DFT results

Task: estimate the DFT (PBE) result for the (001) facet of anatase HfO$_2$ (I4$_1$/amd, No. 141) (d$_{slab}$ = 7.9 Å).
Answer: mean nearest-neighbour (NN) spacing 2.079 angstrom, slab thickness between the outermost nuclei 6.301 angstrom and min. internuclear distance 2.072 angstrom

Task: estimate the r2SCAN meta-GGA result for the (100) facet of tetragonal BSbO$_4$ (I$\bar{4}$, No. 82) (d$_{slab}$ = 9.6 Å).
Answer: mean nearest-neighbour (NN) spacing 1.524 angstrom, slab thickness between the outermost nuclei 8.394 angstrom and min. internuclear distance 1.377 angstrom

Task: estimate the DFT (PBE) result for the (11-20) surface of VTaC2 (R-3m) (4.6 Å film).
Answer: mean nearest-neighbour (NN) spacing 2.080 angstrom, slab thickness between the outermost nuclei 3.119 angstrom and min. internuclear distance 1.987 angstrom

Q: What does DFT (PBEsol) give for the (10$\bar{1}$0) facet of NiAs-type CrSb (d$_{slab}$ = 3.4 Å)?
A: The mean nearest-neighbour (NN) spacing is 2.639 angstrom, the slab thickness between the outermost nuclei is 2.016 angstrom and the min. internuclear distance is 2.639 angstrom.

Task: estimate the r2SCAN meta-GGA result for the (0001) surface of ZnAg3 (P63/mmc) (6.9 Å film).
Answer: mean nearest-neighbour (NN) spacing 2.838 angstrom, slab thickness between the outermost nuclei 4.773 angstrom and min. internuclear distance 2.831 angstrom

Task: estimate the DFT (PBEsol) result for the (10-10) surface of RuIr2NiAl4 (R-3m) (4.8 Å film).
Answer: mean nearest-neighbour (NN) spacing 2.473 angstrom, slab thickness between the outermost nuclei 3.657 angstrom and min. internuclear distance 2.396 angstrom

Task: estimate the PBE+D3(BJ) result for an ultrathin sheet of trigonal ordered InSe$_{0.5}$S$_{0.5}$ (P$\bar{3}$m1, No. 164) (3 ML).
Answer: mean nearest-neighbour (NN) spacing 2.593 angstrom, z$_{max}$ − z$_{min}$ of the atomic positions 21.72 angstrom and mean interlayer d-spacing 8.224 angstrom

Q: What does DFT (PBEsol) give for the (10$\bar{1}$0) facet of trigonal GaAl$_5$N$_6$ (P31m, No. 157) (d$_{slab}$ = 9.4 Å)?
A: The mean nearest-neighbour (NN) spacing is 1.849 angstrom, the slab thickness between the outermost nuclei is 7.919 angstrom and the min. internuclear distance is 1.789 angstrom.

Task: estimate the DFT (PBE) result for the (010) facet of monoclinic ordered Sb$_2$Se$_{0.5}$Te$_{2.5}$ (Cm, No. 8) (d$_{slab}$ = 8.5 Å).
Answer: mean nearest-neighbour (NN) spacing 2.769 angstrom, slab thickness between the outermost nuclei 9.241 angstrom and min. internuclear distance 2.584 angstrom

Q: What does DFT (PBE) give for the (10$\bar{1}$0) facet of dhcp K (d$_{slab}$ = 4.1 Å)?
A: The mean nearest-neighbour (NN) spacing is 4.579 angstrom, the slab thickness between the outermost nuclei is 1.796 angstrom and the min. internuclear distance is 4.579 angstrom.

Q: What does DFT (PBEsol) give for the (11-20) surface of CoPd (P-6m2) (6.6 Å film)?
A: The mean nearest-neighbour (NN) spacing is 2.421 angstrom, the slab thickness between the outermost nuclei is 5.429 angstrom and the min. internuclear distance is 2.292 angstrom.

Q: What does DFT (PBEsol) give for the (11$\bar{2}$0) facet of hexagonal WP (P$\bar{6}$m2, No. 187) (d$_{slab}$ = 11.2 Å)?
A: The mean nearest-neighbour (NN) spacing is 2.423 angstrom, the slab thickness between the outermost nuclei is 10.04 angstrom and the min. internuclear distance is 2.361 angstrom.

Task: estimate the r2SCAN meta-GGA result for the (110) surface of RhO2 (P42/mnm) (12.7 Å film).
Answer: mean nearest-neighbour (NN) spacing 1.939 angstrom, slab thickness between the outermost nuclei 11.99 angstrom and min. internuclear distance 1.892 angstrom

Task: estimate the DFT (PBE) result for the (010) facet of orthorhombic YScInN$_3$ (Imm2, No. 44) (d$_{slab}$ = 7.1 Å).
Answer: mean nearest-neighbour (NN) spacing 2.297 angstrom, slab thickness between the outermost nuclei 4.725 angstrom and min. internuclear distance 2.231 angstrom

Q: What does DFT (PBEsol) give for the (101) surface of LaRu2P2 (I4/mmm) (11.3 Å film)?
A: The mean nearest-neighbour (NN) spacing is 2.463 angstrom, the slab thickness between the outermost nuclei is 10.21 angstrom and the min. internuclear distance is 2.239 angstrom.

Task: estimate the DFT (PBE) result for the (0001) surface of Pd3Zn (P63/mmc) (4.5 Å film).
Answer: mean nearest-neighbour (NN) spacing 2.683 angstrom, slab thickness between the outermost nuclei 2.264 angstrom and min. internuclear distance 2.683 angstrom

Q: What does DFT (PBEsol) give for the (110) facet of tetragonal CoNi$_2$Cu$_2$ (I4/mmm, No. 139) (d$_{slab}$ = 5.2 Å)?
A: The mean nearest-neighbour (NN) spacing is 2.410 angstrom, the slab thickness between the outermost nuclei is 3.491 angstrom and the min. internuclear distance is 2.349 angstrom.

Task: estimate the DFT (PBEsol) result for the (100) surface of MnZnF2Cl2 (Cmmm) (13.6 Å film).
Answer: mean nearest-neighbour (NN) spacing 2.144 angstrom, slab thickness between the outermost nuclei 12.73 angstrom and min. internuclear distance 1.967 angstrom

Task: estimate the r2SCAN meta-GGA result for the (110) facet of zinc-blende BeS (F$\bar{4}$3m, No. 216) (d$_{slab}$ = 10.3 Å).
Answer: mean nearest-neighbour (NN) spacing 2.063 angstrom, slab thickness between the outermost nuclei 8.793 angstrom and min. internuclear distance 2.019 angstrom

Q: What does DFT (PBE) give for the (100) facet of orthorhombic TiCoSi (Pnma, No. 62) (d$_{slab}$ = 6.1 Å)?
A: The mean nearest-neighbour (NN) spacing is 2.311 angstrom, the slab thickness between the outermost nuclei is 5.843 angstrom and the min. internuclear distance is 2.196 angstrom.

Task: estimate the r2SCAN meta-GGA result for the (010) facet of orthorhombic In$_3$P$_2$As (Imm2, No. 44) (d$_{slab}$ = 12.6 Å).
Answer: mean nearest-neighbour (NN) spacing 2.554 angstrom, slab thickness between the outermost nuclei 11.02 angstrom and min. internuclear distance 2.524 angstrom

Task: estimate the DFT (PBEsol) result for the (11-20) surface of AlVC2 (R3m) (9.8 Å film).
Answer: mean nearest-neighbour (NN) spacing 1.870 angstrom, slab thickness between the outermost nuclei 8.251 angstrom and min. internuclear distance 1.771 angstrom

Q: What does DFT (PBEsol) give for the (110) facet of tetragonal Ti$_2$PtAu (P4/mmm, No. 123) (d$_{slab}$ = 6.0 Å)?
A: The mean nearest-neighbour (NN) spacing is 2.687 angstrom, the slab thickness between the outermost nuclei is 4.005 angstrom and the min. internuclear distance is 2.630 angstrom.

Q: What does DFT (PBEsol) give for the (110) facet of monoclinic Au$_5$Ag (C2/m, No. 12) (d$_{slab}$ = 10.9 Å)?
A: The mean nearest-neighbour (NN) spacing is 2.784 angstrom, the slab thickness between the outermost nuclei is 9.668 angstrom and the min. internuclear distance is 2.734 angstrom.